DFT results

With HSE06, we obtain for monoclinic Fe$_{5}$Te$_{4}$ (C2/m) a computed band-gap energy of 0.0 eV.